First-principles data

baddeleyite-type HfO2, Co dopant on a Hf site, charge -1, spin 2, about C1 symmetry, nucleus: O with 3 Hf at 2.10 to 2.19 Å and 1 Co at 2.31 Å, 2.31 Å from the atom with the most spin by HSE06 hybrid DFT → oxygen-17 hyperfine interaction tensor eigenvalue closest to zero -5.12 MHz, intermediate-magnitude principal value of the ¹⁷O hyperfine tensor -5.33 MHz, oxygen-17 hyperfine interaction tensor eigenvalue farthest from zero -12.6 MHz, core-polarization contribution to the ¹⁷O isotropic hyperfine coupling constant 1.52 MHz
low quartz (O2Si), P dopant on an O site, charge 0, spin 1/2, about C1 symmetry, nucleus: O with 2 Si at 1.62 Å, 2.99 Å from the atom with the most spin by HSE06 hybrid DFT → oxygen-17 hyperfine interaction tensor eigenvalue closest to zero -0.19 MHz, intermediate-magnitude principal value of the ¹⁷O hyperfine tensor -0.40 MHz, oxygen-17 hyperfine interaction tensor eigenvalue farthest from zero -10.5 MHz, core-polarization contribution to the ¹⁷O isotropic hyperfine coupling constant 2.50 MHz